Calculated properties

α-Al2O3 (R-3c), Si on Al's site next to a vacancy of Al, charge +1, C3 symmetry by RPBE at r²SCAN's lattice (remark: the ground state's spin is unsure) -> mean distance from Si to 3 O neighbours (for the defect's Si) 1.781 Å